{"compound": "cubic pyrochlore Y2Ge2O7", "method": "GGA-PBEsol", "compression modulus [GPa]": 206}
{"compound": "lithium copper oxide LiCuO2", "space_group": "P2_1/m, No. 11", "method": "r²SCAN+U+rVV10", "compression modulus [GPa]": 89}
{"compound": "CoIr2 intermetallic", "space_group": "P-3m1, No. 164", "method": "r²SCAN", "compression modulus [GPa]": 313}
{"compound": "GaCuGe2P4", "space_group": "Pc, No. 7", "method": "r²SCAN+rVV10", "compression modulus [GPa]": 93}
{"compound": "half-Heusler TiRhSb", "space_group": "F-43m", "method": "r²SCAN", "compression modulus [GPa]": 155}
{"compound": "MgCa4Te2S3", "space_group": "R-3m, No. 166", "method": "r²SCAN+rVV10", "compression modulus [GPa]": 56}
{"compound": "tin iridium oxide Sn4Ir3O14", "space_group": "Cmmm, No. 65", "method": "r²SCAN", "compression modulus [GPa]": 238}
{"compound": "sodium iron aluminum oxide Na2FeAlO4", "space_group": "I-4, No. 82", "method": "r²SCAN+U", "compression modulus [GPa]": 77}
{"compound": "Au2SiS3", "space_group": "P-1", "method": "r²SCAN+rVV10", "compression modulus [GPa]": 21}
{"compound": "Zr2Cr2SiO12", "space_group": "Pbcn, No. 60", "method": "r²SCAN", "compression modulus [GPa]": 44}
{"compound": "TlV15F48", "space_group": "P-1", "method": "r²SCAN+U", "compression modulus [GPa]": 31}
{"compound": "calcium nickel oxide CaNi3O6", "space_group": "P6_322, No. 182", "method": "r²SCAN+U", "compression modulus [GPa]": 119}